Calculated properties

* Ga2AlN3 (P3m1), neutral Ga vacancy (site 4 of 4), 48-atom cell: DFT-PBEsol mean radial displacement of the defect's first coordination shell (positive outward) 0.176 Å, maximum host-atom displacement 0.223 Å
* ordered ZrGe0.5Si0.5O4 (P-4m2), neutral missing oxygen atom (next to 1 Ge and 1 Zr), 24-atom simulation cell: DFT-PBEsol mean radial displacement of the defect's first coordination shell (positive outward) -0.290 Å, maximum host-atom displacement 0.411 Å
* PtPd5Si3 (Amm2), neutral Pd-on-Si antisite (next to 8 Pd and 1 Pt), 36-atom cell: DFT-r2SCAN mean radial displacement of the defect's first coordination shell (positive outward) 0.146 Å, maximum host-atom displacement 0.269 Å
* ordered Ge0.75Si0.25 (P-4m2), neutral missing silicon atom, 32-atom simulation cell: DFT-PBEsol mean radial displacement of the defect's first coordination shell (positive outward) -0.348 Å, maximum host-atom displacement 0.373 Å